First-principles data

- monoclinic RbAgS3 (No. 15): PET-OMat-S (machine-learned potential) V/N 29.0 Å3/atom
- trigonal Ni3Au2CuSn6 (No. 162): SevenNet-l3i5 (machine-learned potential) V/N 19.7 Å3/atom
- rhombohedral Ca4MgTe5 (No. 166): PET-MAD-S 1.6 (machine-learned potential) V/N 31.2 Å3/atom
- orthorhombic TaW3Al12 (No. 71): EAM (force field) V/N 16.8 Å3/atom
- orthorhombic MnFe3Co (No. 65): PET-OMat-S (machine-learned potential) V/N 11.4 Å3/atom
- orthorhombic In3Ga3As2Sb4 (No. 21): HSE12s V/N 23.7 Å3/atom
- orthorhombic Zr3AlSe (No. 63): DFT (r2SCAN) V/N 21.5 Å3/atom
- monoclinic Pd6InSn7 (No. 8): DFT (r2SCAN) V/N 21.1 Å3/atom
- orthorhombic CsUAuSe3 (No. 63): MACE-MPA-0 (machine-learned potential) V/N 31.3 Å3/atom
- monoclinic Sc2Au2Zn3 (No. 12): PET-OMAD-S (machine-learned potential) V/N 17.2 Å3/atom
- monoclinic AlIn4GaP4As2 (No. 8): MACE-MPA-0 (machine-learned potential) V/N 25.5 Å3/atom
- orthorhombic RbAgH2Br4 (No. 23): r2SCAN+D3(BJ)-ATM V/N 27.1 Å3/atom